We ran PBEsol on HSE06 geometries on Rh at the Zn position in O1 Zn1 (charge 0, spin 3/2, about C3v symmetry, nucleus: Zn with 4 O at 1.96 to 1.98 Å, 3.24 Å from the atom with the most spin, mean of 3 alike) and found that its ⁶⁷Zn quadrupolar coupling constant CQ is 3.29 MHz and its Voronoi atomic spin population ρ is 0.006 electrons.